First-principles data

Task: estimate the TDDFT on the F centre (PBE0, in an embedded cluster) result for ordered Na₀.₅Li₀.₅F (#123).
Answer: mean energy of the F centre's absorption band by TDDFT 4.49 eV, photon energy of the lowest part of the F centre's band by TDDFT 3.97 eV and splitting of the F centre's band by TDDFT 0.78 eV